Computed values

We ran PBE+D3(BJ) on a neutral Mg monovacancy in wurtzite MgTe (supercell size: 36 atoms) and found that its computed max. energy gap near E_F is 2.281 eV and its computed gap between the highest occupied and lowest unoccupied levels is 0.000 eV. When undoped MgTe (β, wurtzite, P63mc) is measured, the band gap is 3.49 eV (direct).
When a Br substitutional on S (next to 1 Pt and 2 Sn) in SnPtS4 [P2/m] (1/16 substitution) is calculated with PBE+D3(BJ), the a-axis length is 5.388 Å, the b-axis length is 3.640 Å, the lattice constant c is 6.270 Å, the ⟨d_NN⟩ (dopant site, 3-fold coordination) is 2.836 Å and the per-atom volume change ΔV/V_0 is 2.022 %.